Compound & Space group & Theory & Result \\
\hline
ZrAuCuZn & F-43m & HSE06 & bulk modulus 134 GPa \\
monoclinic In4Al2NSb2As3 & Pm & PBEsol & calculated band gap 0.00 eV \\